rev-vdW-DF2 gives trigonal TaVSSe3 (space group P3m1, No. 156) a net magnetization of 0.1 μB/atom. HSE gives orthorhombic Ti2MoGe6 (titanium molybdenum germanide) (space group C222, No. 21) (under biaxial strain of -1% in the (001) plane) a mean atomic volume of 15 Å^3/atom. SG4 predicts that hexagonal Ca-Au-Ag-Tl compound Ca3Au2AgTl3 (space group P-62m, No. 189) has a mean atomic volume of 24 Å^3/atom. HSE predicts that trigonal Hf3Ta2CrN6 (hafnium tantalum chromium nitride) (space group P3m1, No. 156) has a density of states within about 0.4 eV of the Fermi energy of 0.124 states/eV per atom, a spin polarisation in the vicinity of the Fermi level of 9.90 % and a largest single-site spin moment (m_max) of 2.819 Bohr magnetons.